CCSD(T)//PBE0-D3(BJ) predicts that the gas-phase reaction SeH(iPr) → Se + C3H8 (remark: not checked against measurements) has a 298 K reaction enthalpy of 159.2 kJ/mol.

rev-vdW-DF2 gives Ti(N(CH3)2)3Cp adsorbed on Al-terminated γ-TiAl(110) (remark: this method missed its lab check) an energy of formation from gaseous Ti(N(CH₃)₂)3Cp of -1.05 eV and a formation energy ΔEf with respect to solid titanium and gaseous CH₄, NH₃ and H₂ of 8.31 eV.

one-shot HSE06 on r2SCAN+rVV10 orbitals and geometries gives a free-standing (101) film of 5 cation layers cut from tetragonal (P42/nmc) HfO2 (indexed on a 3.6 × 3.6 × 5.2 Å cell, bare) (remark: not checked against measurements) an E(parent bulk) − E(monoclinic P21/c bulk) of 155.5 meV per cation.

HSE06 ΔSCF on r2SCAN geometries gives a Zn atom (with a share of the trapped electrons; neighbours O at 1.98, 2.05 and 2.23 Å; nearest metal In at 2.66 Å; 1.99 Å from the defect) at an O vacancy holding one H (charge -1; as H on metal; the missing O was bonded to 2 In, 1 Ga and 1 Zn; nearest metals In at 1.9 Å, Ga at 1.9 Å, Zn at 2.0 Å, In at 2.7 Å and Ga at 3.6 Å) in a-InGaZnO₄ obtained at a quenching rate of 270 K ps⁻¹ (remark: not checked against measurements; a learned potential made the glass; it may ionize in a larger cell; metals trap two of the electrons, and in HSE06 such forms are almost never as stable as charge +1; without the cell's charged background, about 0.2 eV higher per unit of positive charge) a Zn 2p core-level binding energy shift relative to the Zn average in the defect-free film of 0.12 eV.

r2SCAN ΔSCF on r2SCAN+rVV10 geometries predicts that an N atom (in C9H17HfN2; bonded to 2 C and Hf; accepting an H bond from N; one of 2 alike) of the adsorbed product of the step N-H* + HfCp(NMe2)3 → N-Hf(C5H5)(NMe2)2* + HNMe2 on β-Si₃N₄(0001) termination carrying 6.0 NH₂ + 6.0 NH per nm² (coverage 0.67 × 10¹⁴ cm⁻²) (remark: not checked against measurements; the product may have lower forms) has a N 1s core-level shift relative to N bonded to 2 C and one Hf in gas-phase CpHf(NMe2)3 of -0.99 eV, an initial-state term of the nitrogen 1s core-level shift (CLS), taking nitrogen bonded to 2 C and Hf in an isolated (C₅H₅)Hf[N(CH₃)₂]₃ molecule as zero of -0.16 eV and a final-state contribution to the N 1s core-level shift relative to N bonded to 2 C and Hf in gas-phase HfCp(NMe2)3 of -0.83 eV.

r2SCAN-D4//ωB97X-D3(BJ) predicts that the gas-phase dissociative ionization e⁻ + GeMe3(NCO) → GeMe3⁺ + NCO + 2 e⁻ (remark: not checked against measurements) has a thermodynamic threshold (T = 0 K) of 10.73 eV.

harmonic transition-state theory on RPBE//rev-vdW-DF2 gives the bond scission HCOOH(a) → CHOH(a) + O(a) on Ru(0001) with an ethylbenzene adlayer of 1.3 molecules/nm² (1.59 nm² cell, PhEt: ethylbenzene) (remark: any barrier to entering the layer is left out) a base-10 logarithm of the reaction probability per incident gas molecule at 300 °C, if not blocked by the layer of -12.9.

rev-vdW-DF2 predicts that the band of the bend of CH bonded to two C and Hf (mixed with the C-C stretch of CH bonded to two C and Hf; the 3rd highest in wavenumber of 5 such; 2 modes per cell) at the reacting site before the step O-Hf(C5H5)(NMe2)2* → O-HfH(C5H5)(NMe2)* + MeN=CH2 (earlier: HfCp(NMe2)3 binds at O-H and loses NMe2 as HNMe2) on α-cristobalite SiO2(101) with 4.9 single silanols per nm² (1.6 nm² cell) (remark: such values missed their lab check in r2SCAN+rVV10) has an intensity-weighted band centre (harmonic) of 1006 cm⁻¹.